Task: estimate the PBE result for an ultrathin sheet of MoS3 (remark: doubtful: the cells may differ in a second way, such as a distortion that only some of them made, so their differences needn't come from the stated change).
Answer: harmonic average of the effective mass of holes over crystal directions 8.030 mₑ

Task: estimate the PET-OMat-S (machine-learned potential) result for Ge2BiGaTe5 (P3m1) (remark: doubtful: it includes the strain energy of another functional's geometry).
Answer: heat of formation -0.14 eV per atom

Q: What does PBE give for Cr9Sc2Y (R-3m)?
A: The heat of formation is 0.20 eV per atom.

As measured, InSb (F-43m) has a = 6.479 Å (zincblende) and a density of 5.775 g/cm³ (cubic, 300 K).
Q: What does r2SCAN give for zinc-blende InSb (F-43m)?
A: The a is 6.558 angstrom, the mass per unit volume is 5.571 g/cm^3, the mean NN distance is 2.840 angstrom, the shortest bond length from Sb to its first coordination sphere is 2.840 angstrom and the longest center-to-vertex distance in the Sb coordination polyhedron is 2.840 angstrom.

Q: What does HSE06@PBE give for ordered Mg0.5Hg0.5F2 (Cmmm) (-1.6% (100) biaxial strain)?
A: The calculated minimum direct band gap is 4.405 eV.

Q: What does PET-OMAD-S (machine-learned potential) give for GaB5P3As3 (P3m1) (uniaxially strained by +0.5% along [0001])?
A: The volume is 13.8 A^3/atom.

Task: estimate the PET-OMat-S (machine-learned potential) result for CoPt (R-3m) (at 4 GPa).
Answer: enthalpy difference with respect to the P-6m2 structure -2.53 meV atom⁻¹

Task: estimate the PBEsol result for Nb2N3 (P-3m1).
Answer: mass per unit volume 7.371 g/cm^3, mean NN distance 1.846 angstrom, a 3.006 angstrom, length of lattice vector c 6.557 angstrom and average distance from the Nb site to its 6 nearest neighbors 2.166 angstrom

Task: estimate the PBE result for SnTiPb2O6 (Pmm2) (uniaxially strained by -0.5% along [100]).
Answer: a 4.003 angstrom, cell length b 7.962 angstrom, length of lattice vector c 4.366 angstrom, mass per unit volume 8.078 g/cm^3, mean NN distance 2.058 angstrom and shortest bond length from Pb to its first coordination sphere 2.517 angstrom

Q: What does HSE06@PBE give for Rb2O6IBr (R3m) (+0.5% (10-10) biaxial strain)?
A: The calculated minimum direct band gap is 4.649 eV.

Q: What does rVV10 give for Ge2Au2Te5 (P-3m1)?
A: The volume is 27.2 A^3/atom.

Task: estimate the PET-OMat-S (machine-learned potential) result for SnCo2LuGe (I4mm).
Answer: bulk elastic modulus 107 GPa